Simulation summary

Q: What does GGA-PBEsol give for In6Ga4Al2As9N3 (#156) (remark: doubtful: the cell and its end members may not have kept one structure)?
A: The energy relative to the composition-weighted average of In3Ga2AlAs6 and In3Ga2AlN6 in their P3m1 forms is 211.7 meV atom⁻¹.